Computed values

crystal & symmetry & system & theory & result & experiment \\
\hline
BeZnSn2As4 & No. 82 & N_As & r2SCAN, against HSE06's band edges & defect's acceptor level, above the valence-band top 1.14 eV; defect's deepest level, from the nearer band edge 0.01 eV & - \\
WFe2 & No. 194 & element: Fe & DFT (r2SCAN) & range of the isomer shifts of ⁵⁷Fe's sites 0.00 mm/s; quadrupole splitting of ⁵⁷Fe 0.79 mm/s & - \\
In4GeS4 & Pa-3 & interstitial O & r2SCAN, against HSE06's band edges & defect's donor level, below the conduction-band bottom 1.56 eV; defect's deepest level, from the nearer band edge 0.45 eV & - \\
Cu2ZnIn2S5 & No. 20 & elements: metals & DFT (r2SCAN) & energy of the cheapest swap of two unlike atoms 0.26 eV & - \\
LuYO2(O2) & Cm & - & r2SCAN+rVV10 & density 7.29 g/cm³; energy above competing phases 5 meV/atom; cohesive energy 6.63 eV/atom & - \\
MgAs2O6 & No. 162 & - & hybrid DFT (HSE06) & formation energy -1.66 eV/atom & - \\
PtSi64 & No. 166 & - & DFT (r2SCAN) & shear modulus 67 GPa; Young's modulus 163 GPa & - \\
Mg16Ag40Sn8F & Cm & no spin & DFT (r2SCAN) & formation energy -0.14 eV/atom & - \\
La5Ge2Bi2 & Cmce & - & r2SCAN+rVV10 & density 7.23 g/cm³; energy above competing phases 31 meV/atom; cohesive energy 4.88 eV/atom; states at Fermi level 0.73 per eV per atom & - \\
Y5NiS4 & No. 12 & - & DFT (r2SCAN) & density 4.88 g/cm³; energy above competing phases 22 meV/atom; cohesive energy 5.59 eV/atom; states at Fermi level 0.50 per eV per atom & - \\
rocksalt GdN & - & - & r2SCAN+rVV10 & elongation of the equilibrium shape 1; flatness of the equilibrium shape 1; share of the equilibrium shape on its main form of face 100 %; mean surface energy of the equilibrium shape 1.233 J/m²; formation energy of a 5 nm particle -1.688 eV per atom; sphericity of the equilibrium shape 0.81 & - \\
orthorhombic PtSi & Pnma & (101) surface & DFT (r2SCAN) & work function 5.05 eV & PtSi (Pnma): work function 5.4 eV (300 K) \\
CuAlGeSe4 & No. 82 & - & derived from HSE06, and from the study of doping limits (r2SCAN, against HSE06's band edges) & span between the two doping limits 1.10 eV & - \\
ScPt12B6 & No. 36 & - & DFT (r2SCAN) & elongation of the equilibrium shape 1.06; flatness of the equilibrium shape 1.002; share of the equilibrium shape on its main form of face 21 %; mean surface energy of the equilibrium shape 1.48 J/m²; formation energy of a 5 nm particle -0.212 eV per atom; sphericity of the equilibrium shape 0.96 & - \\
Ba2ZnMoO6(110) surface & No. 225 & - & DFT (r2SCAN) & surface energy 0.90 J/m2 & - \\
Sr2ZnN2 & No. 139 & - & an optimally tuned hybrid with spin-orbit coupling & theoretical band gap 1.81 eV & - \\
GaAlN2 & No. 156 & - & hybrid DFT (HSE06) & volume 10.9 Å³/atom & - \\
Pt2CdSb & Pbcm & (110) surface & r2SCAN+rVV10 & work function 4.42 eV & - \\
PuTa2Ru3(001) surface & No. 123 & - & RPBE & adsorption energy of H by RPBE -0.57 eV; adsorption energy of CO by RPBE -1.738 eV; adsorption energy of H less that of CO by RPBE 1.17 eV & - \\
ScSbS3 & No. 62 & - & DFT (r2SCAN) & bulk modulus 30 GPa & - \\
BaSO4 & No. 62 & - & DFT (r2SCAN) & magnetic moment 0.00 μB/atom & - \\
MnRhAl2 & No. 139 & - & DFT (r2SCAN) & volume 13.7 Å³/atom & - \\
MgGeTeO6 & No. 102 & - & r2SCAN+rVV10 & shear modulus 119 GPa; Young's modulus 298 GPa & - \\
Sr16Co7ScNb8O48 & Fm-3m & - & r2SCAN+U & density 5.87 g/cm³; energy above competing phases 7 meV/atom & - \\